Crystal	Symmetry	Method	Result
Y₃Fe₄B₄C₃	I4/mmm	DFT-r2SCAN	cell volume per atom 12 Å³ per atom
La₂Ni₄ZnSi₃	P4̄m2	DFT-r2SCAN	mean Bader charge on lanthanum atoms 1.52 e; mean Bader charge on nickel atoms -0.59 e; mean Bader charge on zinc atoms 0.07 e; mean Bader charge on silicon atoms -0.26 e